{"formula": "(11-20) As1 Br1 Cd2 surface", "sg": "P3m1, trigonal", "case": "thickness t = 9.0 Å", "xc": "PBE+D3", "remark": "doubtful: it includes the strain energy of another functional's geometry", "surface energy γ [J/m2]": 0.24}
{"formula": "(0001) Cu1 Zn3 surface", "sg": "P63/mmc, hexagonal", "case": "thickness t = 4.3 Å", "xc": "DFT (PBE)", "surface energy γ [J/m2]": 0.80}
{"formula": "(100) Al5 Cu1 surface", "sg": "Cmmm, orthorhombic", "case": "thickness t = 5.9 Å", "xc": "DFT (LDA)", "remark": "doubtful: it includes the strain energy of another functional's geometry", "surface energy γ [J/m2]": 1.30}
{"formula": "(110) ordered PbSe0.8Te0.2 surface", "sg": "C2/m, monoclinic", "case": "thickness t = 8.2 Å", "xc": "DFT (r2SCAN)", "remark": "doubtful: it includes the strain energy of another functional's geometry", "surface energy γ [J/m2]": 0.40}